First-principles data

At the r²SCAN+U+rVV10 level, MnTiI4 in P2/m shows a formation enthalpy of -0.94 eV per atom.
At the r²SCAN+U level, KCrVO6 in P-1 shows a formation enthalpy of -2.02 eV per atom.
At the r²SCAN level, In4Ga2Bi3 in R-3m shows a formation enthalpy of 0.13 eV per atom.
According to r²SCAN, Mn2Zn2N in P4/mmm has a formation enthalpy of -0.13 eV per atom.
According to r²SCAN, TiCu4Zn in F-43m has a formation enthalpy of -0.07 eV per atom.
At the r²SCAN+rVV10 level, ordered Sn0.5Ge0.5S in P6_3mc shows a formation enthalpy of -0.33 eV per atom.
According to GGA-PBE, Mn6ZnGaC2 in Fm-3m has a formation enthalpy of -0.07 eV per atom.
According to r²SCAN+U, Pb2FeOsO6 in I4/m has a formation enthalpy of -1.38 eV per atom.